DFT results

TiNbO4 (Cmmm), (100) slab, film 9.9 angstroms in thickness / PBE / near-Fermi-level density of states (DOS, window half-width ≈ 0.2 eV): 0.417 states/eV per atom
tantalum(III) nitride (P63/mmc), (10-10) slab, film 5.1 angstroms in thickness / LDA / near-Fermi-level density of states (DOS, window half-width ≈ 0.2 eV): 0.560 states/eV per atom
titanium monosilicide (Cmmm), (010) slab, film 4.1 angstroms in thickness / PBEsol / near-Fermi-level density of states (DOS, window half-width ≈ 0.2 eV): 0.589 states/eV per atom
NiAs-type nickel monotelluride, (10-10) slab, film 3.4 angstroms in thickness / PBEsol / near-Fermi-level density of states (DOS, window half-width ≈ 0.2 eV): 0.669 states/eV per atom
CsCl-type cobalt monosilicide (Pm-3m) / PBEsol / near-Fermi-level density of states (DOS, window half-width ≈ 0.2 eV): 0.893 states/eV per atom / spin polarisation in the vicinity of the Fermi level: -53.35 % / max. atomic spin moment m_s: 0.473 μ_B
ScPt3, film with its surfaces parallel to the (111) planes, thickness t ≈ 9 Å / LDA / near-Fermi-level density of states (DOS, window half-width ≈ 0.2 eV): 0.972 states/eV per atom
PtNiAl2 (Pmn21), (100) surface, 8.3 Å film / SCAN / near-Fermi-level density of states (DOS, window half-width ≈ 0.2 eV): 0.432 states/eV per atom
CoCu (P2/m), (001) slab, film 18.2 angstroms in thickness / PBEsol / near-Fermi-level density of states (DOS, window half-width ≈ 0.2 eV): 0.888 states/eV per atom / spin polarisation in the vicinity of the Fermi level: -62.79 % / max. atomic spin moment m_s: 1.673 μ_B
CSi7 (Cm), (010) slab, film 7.3 angstroms in thickness / PW91 / near-Fermi-level density of states (DOS, window half-width ≈ 0.2 eV): 0.206 states/eV per atom
Zr3Ti2N5 (C2/m), (100) surface, 7.1 Å film / PBEsol / near-Fermi-level density of states (DOS, window half-width ≈ 0.2 eV): 0.475 states/eV per atom
SrCaNi4As4 (C2/m), (010) slab, film 8.2 angstroms in thickness / WC / near-Fermi-level density of states (DOS, window half-width ≈ 0.2 eV): 0.581 states/eV per atom
TaNb2Al9 (Immm), (001) slab, film 11.5 angstroms in thickness / r²SCAN / near-Fermi-level density of states (DOS, window half-width ≈ 0.2 eV): 0.391 states/eV per atom
ScVGe4 (F222), (110) slab, film 4.4 angstroms in thickness / PBE / near-Fermi-level density of states (DOS, window half-width ≈ 0.2 eV): 0.643 states/eV per atom
RuNiGe2 (Pmc21), (010) slab, film 18.5 angstroms in thickness / PBEsol (remark: doubtful) / near-Fermi-level density of states (DOS, window half-width ≈ 0.2 eV): 0.406 states/eV per atom
InBP2 (P3m1), (11-20) surface, 5.5 Å film / WC / near-Fermi-level density of states (DOS, window half-width ≈ 0.2 eV): 0.320 states/eV per atom
RhNiAs (P4/nmm), (001) surface, 12.2 Å film / r²SCAN / near-Fermi-level density of states (DOS, window half-width ≈ 0.2 eV): 0.316 states/eV per atom